When TiI4 adsorbate on gamma-TiAl(110) (Al termination) precovered with H at 8.8 nm⁻² (slab area 1.37 × 10⁻¹⁴ cm² per cell) is calculated with rev-vdW-DF2, the d(Ti_ads–Al_surf), shortest is 2.69 Å, the shortest bond between an Ti atom of the adsorbate and an Ti atom of the surface is 3.40 Å, the d(I_ads–Al_surf), shortest is 2.71 Å and the d_max(Ti-I) within the adsorbate is 2.98 Å.